[PBEsol] Mg₂Ag₄Si₂Se₅S₃ (No. 1): polycrystalline longitudinal elastic wave velocity v_l = 4.023 km/s, polycrystalline transverse sound velocity = 1.806 km/s, Θ_D (elastic) = 213.1 K
[PET-OMat-S (machine-learned potential)] NaKHgTe (No. 216): polycrystalline longitudinal elastic wave velocity v_l = 2.232 km/s, polycrystalline transverse sound velocity = 1.081 km/s, Θ_D (elastic) = 113.0 K